Relaxed structures from a DFT study of interstitial H near the interface of orthorhombic HfO2(100) on amorphous SiO2

They can include metastable forms and reference structures, such as a clean host or a free molecule. Learned potentials proposed many of the starting structures, and made any amorphous part.

A periodic cell (HHf100O348Si74, net moment 1 μB), relaxed in HSE06:
523
Lattice="11.312 11.2991 0 -11.2096 11.2991 0 0 0 25.829" pbc="T T T"
O -1.61 7.972 0.013
O -0.087 10.217 0.045
O -1.572 19.276 0.017
O -0.045 21.525 0.033
O 2.883 6.016 0.147
O -4.49 12.367 0.125
O -6.325 7.639 0.226
O 4.943 7.646 0.22
O 6.764 12.378 0.155
O 2.919 17.309 0.181
O 0.349 6.767 0.321
O -4.023 8.841 0.261
O 7.239 8.852 0.274
O -1.933 13.19 0.271
O 9.324 13.208 0.29
O 0.377 18.062 0.338
O -8.818 10.92 0.378
O 2.455 10.923 0.403
O 4.919 15.446 0.424
O -6.325 15.454 0.412
Hf -2.18 4.116 0.945
Hf -8.809 13.132 0.943
Hf 2.451 13.138 0.947
Hf -2.14 15.408 0.941
Hf 1.099 4.961 0.954
Hf 1.131 16.251 0.95
Hf -7.717 9.297 1.09
Hf 3.551 9.293 1.094
Hf -0.007 8.569 1.196
Hf -4.454 10.684 1.249
Hf 0.037 19.877 1.191
Hf 4.618 5.875 1.286
Hf 6.805 10.688 1.269
Hf -5.326 14.087 1.336
Hf 4.671 17.17 1.295
Hf -3.065 7.377 1.398
Hf -0.788 11.905 1.431
Hf 10.473 11.91 1.431
Hf 5.93 14.091 1.355
Hf -3.018 18.682 1.409
O -2.504 10.702 1.747
O -0.39 3.701 1.841
O 8.756 10.711 1.756
O -6.984 12.905 1.78
O 4.27 12.906 1.795
O -0.353 14.993 1.843
O -4.704 6.185 1.876
O 1.856 8.43 1.898
O -4.66 17.495 1.882
O 1.898 19.73 1.898
O 0.941 1.089 2.445
O 2.014 3.388 2.428
O -5.945 10.054 2.394
O 5.311 10.056 2.41
O -3.546 14.622 2.407
O 7.723 14.621 2.415
O 2.06 14.695 2.424
O 0.99 12.393 2.457
O -2.403 5.589 2.568
O 3.197 5.566 2.643
O -7.115 7.881 2.643
O -1.377 7.903 2.555
O 4.152 7.875 2.645
O -2.36 16.889 2.571
O -1.324 19.204 2.558
O -0.269 10.191 2.675
O -4.744 12.313 2.706
O 6.511 12.315 2.724
O 3.27 16.865 2.667
O -0.218 21.49 2.671
O 0.718 6.123 2.941
O 0.77 17.411 2.946
O -3.782 8.635 2.983
O 7.477 8.643 2.991
O -8.243 10.683 3.013
O 3.015 10.681 3.039
O -5.923 15.302 3.017
O 5.345 15.296 3.029
O -1.493 1.624 3.107
O -1.448 12.919 3.106
Hf 0.259 2.835 3.602
Hf -4.226 5.09 3.636
Hf 2.414 7.298 3.609
Hf -6.614 11.811 3.591
Hf 4.642 11.811 3.606
Hf 0.307 14.136 3.606
Hf -4.185 16.396 3.634
Hf 2.461 18.59 3.606
Hf -2.025 9.656 3.707
Hf 9.237 9.659 3.712
Hf 3.417 4.056 3.999
Hf -0.996 6.276 4.01
Hf -5.628 8.552 3.953
Hf 5.63 8.559 3.967
Hf -9.999 10.829 3.972
Hf 1.255 10.837 3.984
Hf -3.292 13.103 4.009
Hf 7.971 13.102 4.014
Hf 3.469 15.352 4.009
Hf -0.949 17.574 4.01
O -0.958 4.22 4.516
O -5.454 6.496 4.474
O 5.797 6.5 4.478
O 1.243 8.751 4.501
O -3.198 11.054 4.523
O 8.068 11.055 4.533
O -7.726 13.263 4.452
O 3.532 13.26 4.47
O -0.92 15.517 4.515
O 1.305 20.048 4.505
O 0.512 1.28 5.011
O -1.731 8.071 5.044
O -6.216 10.312 5.005
O 5.04 10.319 5.026
O 0.552 12.587 5.034
O 7.326 14.849 5.045
O -3.942 14.853 5.042
O -1.683 19.372 5.049
O 2.738 5.802 5.103
O 2.789 17.099 5.108
O 1.667 3.535 5.202
O -2.825 5.8 5.193
O -7.331 8.042 5.238
O 3.921 8.054 5.24
O -0.596 10.338 5.25
O 1.712 14.836 5.192
O -2.782 17.104 5.195
O -0.534 21.632 5.247
O -5.064 12.592 5.289
O 6.205 12.589 5.304
O 0.169 6.51 5.72
O -4.339 8.789 5.673
O 6.916 8.792 5.682
O -8.804 11.042 5.708
O 2.438 11.045 5.731
O 9.182 13.315 5.749
O -6.56 15.549 5.707
O 4.703 15.542 5.712
O 0.219 17.809 5.715
O -2.094 13.314 5.753
Hf -2.193 4.062 6.274
Hf 4.543 6.325 6.259
Hf 0.072 8.599 6.254
Hf -4.446 10.848 6.254
Hf 6.817 10.849 6.277
Hf -8.928 13.089 6.25
Hf 2.337 13.098 6.268
Hf -2.153 15.37 6.273
Hf 4.605 17.61 6.258
Hf 0.12 19.889 6.256
Hf 1.352 5.11 6.643
Hf -3.181 7.389 6.571
Hf -7.637 9.625 6.593
Hf 3.627 9.643 6.611
Hf -0.894 11.924 6.61
Hf 10.367 11.917 6.601
Hf -5.386 14.168 6.633
Hf 1.408 16.409 6.634
Hf -3.127 18.695 6.586
Hf 5.878 14.156 6.651
O -4.864 6.198 7.1
O 1.909 8.51 7.122
O -4.825 17.506 7.101
O 1.959 19.806 7.131
O -0.367 3.956 7.162
O -2.633 10.78 7.167
O 8.637 10.78 7.165
O -7.105 13.029 7.162
O 4.154 13.027 7.187
O -0.326 15.258 7.153
O 0.827 1.126 7.578
O -1.406 7.93 7.624
O -5.879 10.191 7.624
O 0.874 12.442 7.622
O -1.349 19.219 7.631
O 3.137 5.64 7.675
O 5.382 10.205 7.651
O -3.619 14.725 7.695
O 7.656 14.716 7.692
O 3.19 16.936 7.666
O -2.515 5.655 7.807
O -7.003 7.93 7.838
O 4.255 7.944 7.837
O -0.262 10.176 7.802
O -2.479 16.962 7.811
O -0.215 21.464 7.803
O 1.98 3.374 7.901
O -4.722 12.441 7.922
O 6.537 12.449 7.942
O 2.035 14.674 7.861
O 0.763 6.241 8.33
O -3.768 8.517 8.317
O 7.491 8.522 8.323
O 0.812 17.518 8.333
O -1.521 1.735 8.409
O -8.201 10.767 8.353
O 3.055 10.766 8.381
O -1.498 13.02 8.413
O -5.985 15.235 8.403
O 5.287 15.233 8.406
Hf -2.074 9.683 8.842
Hf 0.185 2.854 8.919
Hf -4.339 5.176 8.881
Hf 2.491 7.406 8.857
Hf 9.188 9.679 8.861
Hf -6.515 11.941 8.894
Hf 0.226 14.183 8.903
Hf -4.312 16.508 8.88
Hf 2.545 18.668 8.867
Hf 4.754 11.947 8.958
Hf -10.045 10.759 9.142
Hf -1.09 6.378 9.155
Hf 1.218 10.807 9.172
Hf -1.036 17.665 9.178
Hf 3.404 4.033 9.323
Hf -5.586 8.639 9.251
Hf 5.664 8.677 9.278
Hf -3.336 13.227 9.299
Hf 7.948 13.195 9.322
Hf 3.454 15.303 9.32
O 1.206 8.74 9.642
O -5.565 6.572 9.668
O 5.648 6.578 9.672
O 1.268 20.009 9.652
O -0.963 4.322 9.817
O -1.016 15.597 9.784
O 8.237 11.201 9.928
O -7.704 13.251 9.942
O -3.022 11.21 9.981
O 3.512 13.247 9.971
O 0.624 1.199 10.091
O 2.706 5.82 10.235
O -1.707 8.116 10.203
O -6.12 10.42 10.204
O 5.115 10.432 10.247
O 0.547 12.529 10.162
O 2.789 17.082 10.229
O -1.647 19.408 10.215
O -0.61 10.313 10.309
O -0.54 21.605 10.339
O -2.874 5.924 10.361
O -3.982 15.001 10.375
O 7.342 14.982 10.371
O -2.867 17.259 10.369
O -7.384 8.147 10.508
O 3.848 8.187 10.516
O -5.096 12.741 10.542
O 1.57 14.832 10.475
O 1.601 3.517 10.596
O 6.198 12.739 10.573
O -4.256 8.949 10.932
O 6.968 8.919 10.928
O 0.019 6.547 10.988
O -6.604 15.601 11.035
O 4.692 15.569 11.024
O 0.062 17.771 11.008
O -2.145 2.177 11.129
O -8.965 10.82 11.094
O 2.167 10.854 11.131
O -2.18 13.49 11.113
Hf 4.421 6.414 11.425
Hf 0.117 8.62 11.404
Hf 4.489 17.651 11.415
Hf 0.168 19.872 11.416
Hf -2.245 4.232 11.468
Hf -4.62 10.93 11.534
Hf -1.151 11.802 11.528
Hf -9.033 12.842 11.478
Hf -2.254 15.587 11.457
Hf 6.714 10.921 11.635
Hf 2.165 12.976 11.574
Hf 10.021 11.686 11.654
Hf 1.221 5.235 11.826
Hf -3.056 7.499 11.79
Hf -3.019 18.846 11.826
Hf 1.285 16.43 11.912
O -4.892 6.329 12.124
O 6.341 6.362 12.14
Hf 5.964 14.331 12.091
Hf -5.346 14.362 12.063
O 1.793 8.29 12.304
Hf -7.92 9.439 12.282
Hf 3.314 9.566 12.29
O 1.858 19.528 12.29
O -0.44 3.955 12.497
O 8.454 11.013 12.542
O -0.463 15.268 12.496
O 0.311 1.465 12.594
O 0.302 12.785 12.626
O -2.831 11.23 12.69
O 2.976 5.816 12.796
O 3.047 17.152 12.794
O -2.484 5.778 12.94
O -1.393 8.116 12.858
O -0.55 10.329 12.871
O 3.557 12.244 12.879
O -7.687 12.359 12.906
O 2.195 14.618 12.941
O -1.342 19.45 12.87
O -0.23 21.574 12.904
O -6.083 10.374 13.003
O -5.07 12.554 13.046
O -2.472 17.102 12.956
O -6.634 7.725 13.127
O 5.193 10.337 13.058
O 6.174 12.534 13.073
O 4.582 7.726 13.154
O -3.806 15.131 13.178
O 7.55 15.079 13.189
O 1.903 3.279 13.251
Si 0.296 2.85 13.401
Si -5.159 7.202 13.532
O -3.973 8.246 13.485
O 7.262 8.262 13.52
Si -0.412 13.977 13.477
Si 6.066 7.229 13.552
O -6.656 14.738 13.57
O 4.714 14.702 13.591
O 0.78 5.839 13.742
Si -6.386 11.827 13.717
Si 4.867 11.805 13.739
H -1.806 13.529 13.665
O 0.852 17.119 13.777
Si -1.023 9.237 13.99
Si -0.87 20.548 13.994
Si -3.435 5.133 14.108
Si -3.433 16.461 14.117
O -8.502 9.834 14.158
O 2.722 9.885 14.182
Si 3.228 14.777 14.215
Si 2.252 6.132 14.288
Si 2.335 17.385 14.303
Si 3.174 3.525 14.361
O -4.763 5.994 14.579
O -4.754 17.317 14.603
O 0.303 8.806 14.767
O 0.402 19.997 14.805
O -0.259 2.652 14.855
O 0.257 14.11 14.907
O 2.886 4.904 15.14
O -2.151 9.556 15.095
O 9.221 9.589 15.112
O 2.975 16.127 15.081
O 2.49 7.448 15.163
Si 1.872 8.949 15.163
O 2.619 18.699 15.174
Si 1.976 20.188 15.15
O -6.404 11.994 15.34
O 2.936 13.618 15.328
O -2.548 4.99 15.447
O 4.854 11.988 15.361
O -2.53 16.274 15.444
O -8.314 13.666 15.459
O -10.826 11.583 15.981
O 0.515 11.646 15.984
Si -0.247 1.744 16.19
Si 0.045 13.17 16.195
Si -7.062 13.134 16.324
Si 4.145 13.156 16.279
O -1.745 7.355 16.435
O -1.693 18.628 16.41
O -1.556 13.068 16.478
O -6.098 14.441 16.508
O 5.074 14.485 16.482
Si -2.101 8.932 16.604
O 9.511 12.851 16.587
Si -1.971 20.218 16.6
Si -1.867 5.769 16.703
O -9.402 9.504 16.665
O 1.765 9.51 16.7
Si -1.798 17.044 16.686
O -0.405 16.284 17.009
O -0.479 5.011 17.057
Si 0.55 10.489 17.135
Si 0.677 21.733 17.131
O 0.531 2.612 17.306
O -0.878 9.712 17.338
O -3.667 14.341 17.299
O 7.505 14.406 17.254
O -3.525 9.118 17.401
O 7.818 9.137 17.398
O 0.763 13.967 17.398
O -0.724 20.923 17.379
Si -5.122 14.852 17.729
Si 6.044 14.908 17.694
O -7.488 12.689 17.828
O 3.696 12.727 17.791
Si -2.408 13.483 17.78
Si 8.677 13.48 17.816
Si -0.231 3.793 18.109
O -2.672 5.587 18.072
Si -0.091 15.133 18.121
O -5.082 16.424 18.138
O 6.107 16.478 18.117
O -2.562 16.852 18.082
O -10.264 11.236 18.49
O 0.8 11.322 18.504
O -2.937 12.172 18.546
O -1.597 3.099 18.666
O 8.005 12.288 18.661
O -1.43 14.397 18.698
Si -4.232 8.906 18.872
Si 7.104 8.902 18.859
Si -3.962 5.816 18.976
O -5.599 14.01 19.02
O 5.566 14.072 18.988
Si -3.849 17.096 18.987
O 5.49 9.046 19.137
O -5.845 9.034 19.163
O 0.652 4.272 19.345
O -3.977 7.382 19.296
O 7.334 7.369 19.262
Si -6.926 13.136 19.3
Si 4.253 13.177 19.264
O 0.748 15.694 19.342
O 1.289 6.836 19.651
O 1.331 18.247 19.708
O 7.817 9.941 19.875
O -3.536 9.973 19.864
O 10.064 11.331 19.893
Si -2.759 11.38 19.936
Si 8.482 11.407 19.923
Si 0.393 22.257 19.938
O 0.596 9.308 19.979
Si 0.323 10.879 19.981
O -6.502 11.818 20.102
O 4.695 11.863 20.07
O -1.224 11.118 20.24
O 0.54 20.684 20.155
O -7.871 13.962 20.343
O 3.305 13.994 20.32
O -3.818 5.061 20.387
Si 1.158 5.388 20.36
O 3.108 8.663 20.354
O -8.21 8.782 20.427
O -3.717 16.375 20.42
Si 1.243 16.78 20.382
Si 1.573 8.177 20.514
Si -6.6 8.789 20.598
Si 4.708 8.777 20.553
Si 1.579 19.568 20.608
O 2.623 5.062 20.916
O 2.715 16.441 20.914
O 1.09 11.688 21.127
O -10.249 11.805 21.121
O -3.291 12.304 21.126
O 5.136 15.606 21.206
O -6.116 15.687 21.172
O -6.12 7.429 21.336
O 5.227 7.449 21.32
O 8.1 12.185 21.261
Si 3.596 3.895 21.399
Si 3.608 15.202 21.391
O 5.058 9.934 21.633
Si 4.732 11.502 21.649
O 0.182 5.502 21.651
O -6.188 9.914 21.692
Si -6.525 11.48 21.688
Si -4.621 15.946 21.684
Si 6.634 15.908 21.671
O 0.257 16.832 21.668
O 1.075 7.92 22.039
O 1.134 19.246 22.133
O 7.316 14.569 22.238
O -7.957 11.743 22.326
O -4.002 14.593 22.282
O 3.34 11.763 22.367
Si -3.983 12.995 22.377
Si 7.314 12.973 22.39
Si -9.523 11.986 22.535
O -5.467 12.378 22.51
O 5.816 12.387 22.451
Si 1.763 11.94 22.552
O -4.777 5.768 22.801
Si 0.458 6.616 22.799
O -4.71 17.093 22.825
Si 0.506 17.922 22.841
Si -5.817 7.01 22.873
Si 5.471 7.045 22.869
O 3.413 3.648 22.998
O 3.384 14.955 22.983
O 1.406 2.159 23.142
O 1.425 13.408 23.145
O 4.087 6.719 23.618
O -10.027 10.903 23.642
O -0.895 6.766 23.662
O -5.104 8.207 23.726
O 6.17 8.246 23.727
O 1.27 10.86 23.665
O -3.123 12.694 23.725
O 4.13 17.97 23.651
O -0.862 18.062 23.676
O 1.622 6.228 23.831
O 8.123 12.697 23.768
O 1.657 17.503 23.874
Si 2.538 2.853 24.112
Si 2.546 14.139 24.105
Si 2.828 6.966 24.638
Si 2.872 18.245 24.662
O -7.885 13.036 24.948
O 3.361 13.045 24.948
Si -1.105 6.431 25.249
O 2.658 8.486 25.155
Si -5.399 8.669 25.226
Si 5.869 8.686 25.232
Si -10.118 11.072 25.228
Si 1.159 11.057 25.245
Si -3.297 13.207 25.225
O 2.703 19.772 25.157
Si 7.953 13.22 25.257
Si -1.073 17.73 25.261
O 1.895 3.577 25.475
O -0.615 4.787 25.506
O 1.911 14.87 25.468
O -0.582 16.083 25.505
O -6.066 10.092 25.615
O 5.198 10.105 25.631
O -3.786 14.704 25.594
O 7.466 14.718 25.615
O 0.585 1.236 25.754
O -2.651 5.885 25.797
O 0.642 12.521 25.76
O -2.616 17.186 25.809
